Simulation summary

When gaseous NF2⁺ (singlet, cation of: nitrogen difluoride) is calculated with ωB97X-D3(BJ), the q_Hirshfeld(N) is 0.47 e and the Hirshfeld partial charge on each fluorine atom is 0.26 e.
When tetragonal (P42/nmc) HfO2 with Gd on 12.5% of the cation sites, Ce on 6.25% of the cation sites and compensating vacancies on 3.12% of the O sites (stress-free, one quasi-random Hf26Gd4Ce2O62 cell) is calculated with r2SCAN (remark: not checked against measurements; the tetragonal cell is distorted, and is tetragonal only on average), the short lattice constant of the pseudocubic cell is 5.133 Å, the pseudocubic lattice parameter b_pc, with a_pc ≤ b_pc ≤ c_pc is 5.144 Å and the longest edge of the pseudocubic cell is 5.234 Å.